When the surface reaction N2H4(ads) → NH2NH(ads) + H(ads) on Cp-covered Rh(111) (1.3 Cp nm⁻²) (surface cell area 1.57 nm²) is calculated with r2SCAN+rVV10//rev-vdW-DF2 (remark: the same calculation in rev-vdW-DF2 missed its lab check on clean surfaces' barriers; any barrier to entering the layer is left out; the slab's lower magnetic state isn't used), the transition-state level on the energy profile, with the gas-phase reactant as zero is -0.71 eV.

When the reaction Ru(cymene)(chd)* → Ru(chd)* + cymene* on Ru(0001) precovered with 5.0 H per nm² (1.59 nm² cell, chd: 1,3-cyclohexadiene, cymene: p-cymene) is calculated with optB88-vdW//rev-vdW-DF2 (remark: the same calculation in rev-vdW-DF2 missed its lab check on clean surfaces' barriers; the search may have missed a lower arrangement of the layer; any barrier to entering the layer is left out; DFT didn't follow the whole path), the transition-state level on the energy profile, with the gas-phase reactant as zero is -0.68 eV.

When the bond-breaking step CH3CH(CH3)OH* → CH3C(CH3)OH* + hydrogen adatom on molybdenum (110) with a preadsorbed N(CH3)2 density of 4.5 nm⁻² (surface cell area 1.12 nm²) is calculated with RPBE//rev-vdW-DF2 (remark: the layer rearranges into a higher form than its reference, and a lower one may exist), the transition-state level on the energy profile, with the gas-phase reactant as zero is 3.31 eV.

We ran rev-vdW-DF2 on the reaction Ti(CH3)2Cp2* → Ti(cyclo[CCHCHCHCH])(CH3)2(Cp)* + H* on Si-terminated C54-TiSi2(111) precovered with 8.8 Cl per nm² (surface cell area 1.82 nm²) (remark: this method missed its lab check on clean surfaces' barriers; the barrier may be far too high, as the path may not begin at the reactant's lowest pose; the surface itself rearranges; counts from the reactant's rearranged layer; the top may be too high, as its layer is in a higher form than the reactant's; may include a further rebuilding of the surface) and found that its transition-state level on the energy profile, with the gas-phase reactant as zero is 2.03 eV.